## triclinic HfSnPtSe<sub>3</sub>S<sub>3</sub> in P1
BEEF-vdW results
remark: doubtful: the cell and its end members may not have kept one structure
energy of mixing from HfSnPtS6 and HfSnPtSe6 in the P312 structure: -1.315 meV/atom